We ran HISS on V_O–F complex near the a-SiO₂/a-InGaZnO₄ interface (0.1 Å into the amorphous SiO2 from interface 2) (remark: one site in one model; one charge is only metastable; the glass itself may hold the carrier; the same calculation in HSE06 missed its lab check) and found that its transition level above valence band of amorphous InGaZnO4 (+1/0) is 4.13 eV.